Simulation summary

Crystal  Space group  System  Method  Remark  Result  lab value
Pt$_3$MnSb$_8$  R-3, rhombohedral  -  HSE06  not the ground state  density of states within about 0.4 eV of the Fermi energy 0.142 states/eV per atom; spin polarization around the Fermi energy 14.07 %; maximum spin magnetic moment on a single atom 3.695 μ_B  -
MgCd2Se3  P1  Bi substituting for Se (site 1 of 6), 1 in 12  LDA  doubtful: the moment doesn't fit the electron count, so bands are partly filled on this k-mesh  net spin magnetization integrated over the cell 0.556 μ_B; maximum spin magnetic moment on a single atom 0.164 μ_B  -
(10-10)-oriented FeV$_3$Hf$_2$ surface  P6$_3$/mmc, hexagonal  13.3 Å film  BEEF-vdW  -  density of states within about 0.2 eV of the Fermi energy 1.058 states/eV per atom  -
Co3AgPd2Sb6  R-3  -  r²SCAN  -  density of states within about 0.4 eV of the Fermi energy 0.593 states/eV per atom; CoPdSb$_2$–CoAgSb$_2$ mixing energy (P-3m1 endmembers as reference) 9.088 meV atom⁻¹  -
hexagonal iron germanide  -  -  GGA-PBEsol  -  density of states within about 0.4 eV of the Fermi energy 0.861 states/eV per atom; spin polarization around the Fermi energy -55.14 %; maximum spin magnetic moment on a single atom 1.328 μ_B  ordered moment = 1.67 μB (hexagonal, for Fe, 4.2 K)
AlFe$_8$  I4/mmm, tetragonal  neutral $\mathrm{H_{i}}$ defect, 27-atom cell  r²SCAN  -  density of states within about 0.4 eV of the Fermi energy 0.657 states/eV per atom; spin polarization around the Fermi energy -47.45 %; net spin magnetization integrated over the cell 60.91 μ_B; maximum spin magnetic moment on a single atom 2.766 μ_B  -
MoAs$_2$ (molybdenum diarsenide)  C2/m, monoclinic  $\mathrm{Al_{Mo}}$ defect, 1 in 12  HSE06  -  ΔE$_{sub}$ 1.68 eV  -
CdMn$_7$O$_{12}$  Im-3, cubic  neutral $\mathrm{v_{Mn}}$ defect (6-fold site), 40-atom cell, from the pure elements  HSE06  doubtful: it includes the strain energy of another functional's geometry  E$_{form}$ 4.57 eV  -
(100)-oriented InCuNi$_2$ surface  I-4m2, tetragonal  5.6 Å film  r²SCAN  -  avg. NN distance r$_{NN}$ 2.539 Å; extent of the slab's atomic coordinates along the surface normal 4.100 Å; shortest interatomic distance d$_{min}$ 2.483 Å  -
Pt$_4$Ti$_4$GeSi$_3$  I-42m, tetragonal  neutral $\mathrm{Ti_{Pt}}$ defect, 24-atom cell, from the pure elements  optB86b-vdW  doubtful: it includes the strain energy of another functional's geometry  E$_{form}$ 4.66 eV  -
(010)-oriented Al$_5$Pd$_2$Ba surface  Immm, orthorhombic  7.3 Å film  HSE06  -  WF 3.52 eV  -
Ni$_3$Si$_4$  P-1, triclinic  neutral $\mathrm{v_{Ni}}$ defect (8-fold site), 35-atom cell, Ni-rich  GGA-PBEsol  -  E$_{form}$ 2.34 eV  -